Calculated properties

## Hg₆SSe₅ (Cm)
optB88-vdW results
formation energy: -0.26 eV/atom

## InVTe4 (P-6m2), spins ferromagnetic
PBE+D3(BJ) results
formation energy: -0.07 eV/atom

## Si₂CO₂ (I4̄m2)
LDA results
remark: doubtful: it includes the strain energy of another functional's geometry
formation energy: -1.79 eV/atom

## AuAlPCl (R3m)
PBE+D3(BJ) results
formation energy: -0.29 eV/atom

## WC-type TaN
SevenNet-0 (machine-learned potential) results
formation energy: -1.03 eV/atom
experiment: TaN (hexagonal): formation enthalpy = -252.5 kJ/mol

## ordered ZrGe₀.₅Si₀.₅O₄ (I4̄)
r²SCAN results
remark: doubtful: it includes the strain energy of another functional's geometry
formation energy: -3.11 eV/atom

## LiMoP₂O₈ (P2₁/c)
PBEsol results
remark: doubtful: it includes the strain energy of another functional's geometry
formation energy: -2.15 eV/atom

## CuF₂, two-dimensional (2D) nanosheet
SevenNet-l3i5 (machine-learned potential) results
formation energy: -1.47 eV/atom

## ordered InGa₀.₅Al₀.₅O₃ (P6̄m2)
LDA results
remark: doubtful: it includes the strain energy of another functional's geometry
formation energy: -2.30 eV/atom

## AuAgHg₂ (Pmm2)
r²SCAN results
remark: doubtful: it includes the strain energy of another functional's geometry
formation energy: 0.08 eV/atom

## ordered ZnS₀.₅Se₀.₅ (P3m1), P3m1-ordered, unlike-pair fraction 25%
PBE+D4 results
remark: doubtful: it includes the strain energy of another functional's geometry
formation energy: -0.82 eV/atom

## ordered WS₁.₂₅Se₀.₇₅ (Pm), Pm-ordered, unlike-pair fraction 45%
PBE+D3(BJ) results
formation energy: -0.80 eV/atom

## ordered Ti₀.₅Hf₀.₅C (P6₃mc)
PET-MAD-S 1.6 (machine-learned potential) results
formation energy: -0.56 eV/atom

## CdHgZn2Se4 (P3m1), P3m1 order with 10% unlike pairs
r²SCAN results
remark: doubtful: it includes the strain energy of another functional's geometry
formation energy: -0.63 eV/atom

## Mg₃S₂Se (I4̄m2)
PET-MAD-S 1.6 (machine-learned potential) results
formation energy: -1.60 eV/atom

## ordered YIn₀.₅Ga₀.₅O₃ (P6̄m2)
PBEsol results
formation energy: -2.70 eV/atom

## Dy3Mn2Sn9 (Immm)
PBE results
formation energy: -0.18 eV/atom

## MnPtAgGa (F4̄3m)
r2SCAN+rVV10 results
remark: doubtful: it includes the strain energy of another functional's geometry
formation energy: -0.38 eV/atom

## YCo₄C₄ (P4₂/nmc)
PBE results
formation energy: 0.14 eV/atom

## V2WN3 (P-62c)
PBEsol results
formation energy: -1.13 eV/atom

## Au2In (P63/mmc)
LDA results
remark: doubtful: it includes the strain energy of another functional's geometry
formation energy: -0.09 eV/atom

## PbGeO₂ (P4/nmm)
MACE-MPA-0 (machine-learned potential) results
remark: doubtful: it includes the strain energy of another functional's geometry
formation energy: -1.14 eV/atom

## ordered Zr₀.₅Ti₀.₅Si (P2₁/m)
PBE results
formation energy: -0.83 eV/atom

## RuSi (P6₃/mmc)
TPSS results
formation energy: 0.09 eV/atom
experiment: RuSi (phase not stated): formation enthalpy = -67 kJ/mol (298 K)

## Na4NiPdAs4 (C2/m)
revPBE results
remark: doubtful: it includes the strain energy of another functional's geometry
formation energy: -0.39 eV/atom

## ScCu2InO4 (C2/m)
SevenNet-0 (machine-learned potential) results
formation energy: -1.79 eV/atom

## Pt₃CuAl₄ (R3)
vdW-DF2 results
formation energy: -0.83 eV/atom

## SnSSe (Pc)
MS2 results
remark: doubtful: it includes the strain energy of another functional's geometry
formation energy: -0.36 eV/atom

## PdMoTe₄ (P2/m)
r2SCAN+rVV10 results
formation energy: -0.14 eV/atom

## ordered ZrSSe₀.₅Te₀.₅ (P3m1)
PBE results
remark: doubtful: it includes the strain energy of another functional's geometry
formation energy: -1.37 eV/atom

## Ca3P2 (P-3m1)
r²SCAN results
formation energy: -1.31 eV/atom
experiment: Ca3P2 (phase not stated): formation enthalpy = -506 kJ/mol, or -1.05 eV/atom (single crystal, 298 K)

## Cu₂NiAl (Fm3̄m)
r²SCAN results
formation energy: -0.22 eV/atom